Calculated properties

SrGa2Br5Cl (P212121, orthorhombic) / r2SCAN+rVV10 / mass density: 4.14 g cm⁻³ / E_compound − E_competing phases: 5 meV per atom / cohesive energy per atom: 3.32 eV per atom
NaMo3Te3 (P63/m, hexagonal) / r2SCAN+rVV10 / frequency of the highest optical mode at q = 0 neglecting LO–TO splitting: 279 cm-1 / wavenumber of the softest optical phonon: 39 cm-1 / frequency ω for in-phase motion of sodium and its periodic copies: 99 cm-1
BaCdIn3 (I-4m2) / r²SCAN / hyperbolic bandwidth: 0.00 eV / C* value in CIELAB colour space: 1 / lightness L*: 81 / CIELAB a*: 0.00 / b* component in CIE L*a*b* color space: -1 / minimum plasma frequency over polarization directions: 3.08 eV
Cs3Bi (Fm-3m, cubic) / r²SCAN / computed smallest direct band-gap energy Eg,dir: 1.13 eV
KMg2Cd2As3 (P-4m2) / GGA-PBEsol / high-frequency dielectric constant: 10.77 / lowest optical phonon frequency ω_opt(Γ): 50 cm-1 / maximum zone-center phonon frequency with LO-TO splitting: 277 cm-1 / frequency ω for in-phase motion of potassium and its periodic copies: 69 cm-1
Li2ZnIn2 (R-3m) / r²SCAN / hyperbolic bandwidth: 0.00 eV / C* value in CIELAB colour space: 2 / lightness L*: 87 / CIELAB a*: 0.00 / b* component in CIE L*a*b* color space: -2 / minimum plasma frequency over polarization directions: 6.15 eV
half-Heusler LuNiBi (F-43m, cubic) / r²SCAN / mass density: 11.47 g cm⁻³ / E_compound − E_competing phases: -83 meV per atom / cohesive energy per atom: 4.45 eV per atom
SrNdON (P4/mmm, tetragonal), temperature: 600, doping: 20 / r²SCAN / ratio of best-axis to polycrystalline power factor (p-type): 1.34